DFT results

[DFT-PBEsol] MnZnCo₂Se₄ (P-42m, #111) (remark: doubtful): net spin moment = 0.11 Bohr magnetons per atom